First-principles data

When an N atom (bonded to 2 O) of intact adsorbed NO2 on adsorbate-free Cu(111) (surface coverage 1.14 nm⁻²) is calculated with r2SCAN ΔSCF on r2SCAN+rVV10 geometries, the N 1s core-level binding energy (CLBE, Fermi-level reference, aligned to one measured peak) is 400.57 eV.
We ran r2SCAN with HSE06 band edges + a polaron self-interaction correction on Zn on the B site in Al$_7$BN$_8$ (Cm) (ordered phase of the alloy) (remark: may be too deep; the host's gap may be too narrow; this method missed its lab check) and found that its (−/0) level relative to the valence band maximum is 0.95 eV and its (−/0) level's depth below the conduction band minimum is 4.13 eV.